DFT results

Crystal  Symmetry  System  Functional  Remark  Thermal conductivity (lattice part, 200 K) [W m⁻¹ K⁻¹]  Thermal conductivity (lattice part, 400 K) [W m⁻¹ K⁻¹]  Thermal conductivity (lattice part, 600 K) [W m⁻¹ K⁻¹]
diamond-cubic germanium  -  point defect O_Ge, charge -1, 1 unpaired electron, O relaxed off the site, like an interstitial beside a vacancy, no free-carrier scattering, 1e20 defects/cm³  HSE06 (partly with r²SCAN force constants) + T-matrix and Boltzmann transport  the same calculation in r2SCAN missed its lab check on dopants that give free carriers; leaves out scattering by the defect's spin or reorientation; from a small supercell, whose images affect the defect strongly; rough, as an atom is too loosely held to be harmonic  34.2  21.7  16.4
monoclinic hafnium(IV) oxide  -  point defect C_Hf, charge -4, C relaxed off the site, like an interstitial beside a vacancy, no free-carrier scattering, 1e20 defects/cm³, averaged over directions  HSE06 (partly with r²SCAN force constants) + T-matrix and Boltzmann transport  the same calculation in r2SCAN missed its lab check on dopants that give free carriers; the defect's scattering is probably a little low; the host's anharmonic force constants fit less well than usual  11.4  6.93  5.16
cubic gallium monoarsenide  -  point defect K_Ga, charge -2, K relaxed off the site, no free-carrier scattering, 1e20 defects/cm³  PBEsol (partly with r²SCAN force constants) + T-matrix and Boltzmann transport  the same calculation in r2SCAN missed its lab check on dopants that give free carriers; the defect's scattering is probably a little low; from a small supercell, whose images affect the defect strongly; rough, as an atom is too loosely held to be harmonic  16.7  10.4  7.76
cubic diamond (carbon)  -  point defect As_C, charge +1, no free-carrier scattering, 1e20 defects/cm³  PBEsol (partly with r²SCAN force constants) + T-matrix and Boltzmann transport  the same calculation in r2SCAN missed its lab check on dopants that give free carriers; from a small supercell, whose images affect the defect strongly  935  523  447
zinc-blende carborundum  -  point defect Ca_Si, charge -1, 1 unpaired electron, no free-carrier scattering, 1e20 defects/cm³  r²SCAN + T-matrix and Boltzmann transport  this method missed its lab check on dopants that give free carriers; the defect's scattering is probably a little low; leaves out scattering by the defect's spin or reorientation; may not be converged in the phonon mesh  314  174  124
cubic boron monoarsenide  F4̄3m  point defect Niᵢ, neutral, 1e20 defects/cm³  r²SCAN + T-matrix and Boltzmann transport  this method missed its lab check; rough, as an atom is too loosely held to be harmonic  260  202  161
wurtzite ZnO  P63mc  vacancy on Zn's site, charge -2, no free-carrier scattering, 1e20 defects/cm³, averaged over directions  r²SCAN + T-matrix and Boltzmann transport  this method missed its lab check on dopants that give free carriers; the defect's scattering is probably a little low; a lower structure may have been missed; this charge state may not be the stable one; rough, as an atom is too loosely held to be harmonic  30.2  18.1  12.9
bixbyite In2O3  Ia-3  Au on In's site, S6-symmetric In site, charge +2, no free-carrier scattering, 1e20 defects/cm³  r²SCAN + T-matrix and Boltzmann transport  this method missed its lab check on dopants that give free carriers; the defect's scattering is probably a little low  19.8  9.03  6.09
ZnInGaO₄ (IGZO)  R3m  point defect P_O, ordered model, (3 Ga + 1 Zn)-coordinated O site, charge +1, P relaxed off the site, no free-carrier scattering, 1e20 defects/cm³, averaged over directions  r²SCAN + T-matrix and Boltzmann transport  this method missed its lab check on dopants that give free carriers; the defect's scattering is probably a little low; the real, disordered material conducts heat much less well  29.4  14.0  9.37
MgO (magnesium monoxide)  Fm3̄m  point defect B_Mg, neutral, 1 unpaired electron, B relaxed off the site, 1e20 defects/cm³  r²SCAN + T-matrix and Boltzmann transport  this method missed its lab check; leaves out scattering by the defect's spin or reorientation  60.5  30.8  20.6
α-gallium sesquioxide  R3̄c  point defect Sb_Ga, charge +2, no free-carrier scattering, 1e20 defects/cm³, averaged over directions  r²SCAN + T-matrix and Boltzmann transport  this method missed its lab check on dopants that give free carriers; the defect's scattering is probably a little low  25.2  11.2  7.31
wurtzite aluminium nitride  -  point defect B_Al, neutral, 1e20 defects/cm³, averaged over directions  HSE06 (partly with r²SCAN force constants) + T-matrix and Boltzmann transport  the same calculation in r2SCAN missed its lab check  469  179  113
zinc-blende indium monophosphide  -  point defect Alᵢ, charge +3, no free-carrier scattering, 1e20 defects/cm³  r²SCAN + T-matrix and Boltzmann transport  this method missed its lab check on dopants that give free carriers; the defect's scattering is probably a little low  33.0  18.2  12.8
c-boron nitride  -  point defect As_B, charge +2, no free-carrier scattering, 1e20 defects/cm³  r²SCAN + T-matrix and Boltzmann transport  this method missed its lab check on dopants that give free carriers; the defect's scattering is probably a little low  504  300  255
zinc-blende Ge₀.₅Si₀.₅  -  point defect Pt_Ge, ordered model, neutral, 1e20 defects/cm³  PBEsol (partly with r²SCAN force constants) + T-matrix and Boltzmann transport  the same calculation in r2SCAN missed its lab check; rough, as its electronic state depends on the k-points; the real, disordered material conducts heat much less well; rough, as an atom is too loosely held to be harmonic; the force constants are rough  19.7  16.1  13.5
α-aluminum(III) oxide  -  point defect Fᵢ, charge -1, no free-carrier scattering, 1e20 defects/cm³, averaged over directions  PBEsol (partly with r²SCAN force constants) + T-matrix and Boltzmann transport  the same calculation in r2SCAN missed its lab check on dopants that give free carriers; the defect's scattering is probably a little low  53.2  22.1  14.6
zinc-blende indium monoarsenide  F4̄3m  vacant As lattice site, charge +1, no free-carrier scattering, 1e20 defects/cm³  r²SCAN + T-matrix and Boltzmann transport  this method missed its lab check on dopants that give free carriers; the defect's scattering is probably a little low; the host's gap nearly or wholly closes in this functional; a lower structure may have been missed; this charge state may not be the stable one  10.7  6.51  4.76
β-Si3N4  P63/m  interstitial O, charge -2, no free-carrier scattering, 1e20 defects/cm³, averaged over directions  HSE06 (partly with r²SCAN force constants) + T-matrix and Boltzmann transport  the same calculation in r2SCAN missed its lab check on dopants that give free carriers; the defect's scattering is probably a little low; this method makes the pure crystal's conductivity far too high  171  84.8  58.0
zinc-blende gallium(III) antimonide  F4̄3m  point defect Ge_Ga, charge +1, no free-carrier scattering, 1e20 defects/cm³  PBEsol (partly with r²SCAN force constants) + T-matrix and Boltzmann transport  the same calculation in r2SCAN missed its lab check on dopants that give free carriers; the defect's scattering is probably a little low; the change in the bonds probably reaches beyond the atoms calculated; the host's gap nearly or wholly closes in this functional  45.6  19.7  11.6
AlSb (aluminium antimonide)  F4̄3m  point defect Niᵢ, neutral, 1e20 defects/cm³  HSE06 (partly with r²SCAN force constants) + T-matrix and Boltzmann transport  the same calculation in r2SCAN missed its lab check  42.7  24.8  17.6
zinc-blende aluminium arsenide  -  point defect N_As, neutral, 1e20 defects/cm³  PBEsol (partly with r²SCAN force constants) + T-matrix and Boltzmann transport  the same calculation in r2SCAN missed its lab check  56.0  30.1  20.5